Σ11 (113)[1-10] symmetric tilt grain boundary in fcc Cu, stretched perpendicular to the GB plane at 0 K, in-plane lattice parameters fixed, bicrystal of 22 sites, 2.5 Å minimum width, GBs 12 Å apart, energy cutoff of 450 eV, strain measured from the undoped bicrystal length, tension taken as positive by DFT-PBEsol (remark: not fully relaxed) => normal stress (at 27% strain) 15.6 GPa, normal stress (at 30% strain) 16.4 GPa